DFT results

Al4HfTiO10 in Amm2, N substituting for O (next to 2 Al and 2 Hf), 10% N | WC | net μ_spin per cell 0.963 μB | largest local magnetic moment (spin contribution) 0.241 μB
hafnium titanium nitride HfTi2N3 in P-3m1 | BLYP (remark: doubtful: it includes the strain energy of another functional's geometry) | ΔHf -1.84 eV atom⁻¹
iridium silicide IrSi2 in Fm-3m, (111)-oriented surface, 13.1 Å film | DFT (r2SCAN) | γ_surf 1.17 J/m^2
tin germanide SnGe in F-43m | PET-OMat-S (machine-learned potential) | atomic volume 30.0 A^3/atom